Simulation summary

Calculations on rhombohedral AlIn₂GaO₆ [R3] with PET-MAD-S 1.6 (machine-learned potential) yield a bulk modulus of 202 GPa. With MACE-MPA-0 (machine-learned potential), we obtain for rhombohedral Sc₂YAlO₆ [R3] (remark: without LO-TO splitting) a highest zone-center phonon of 649 cm-1.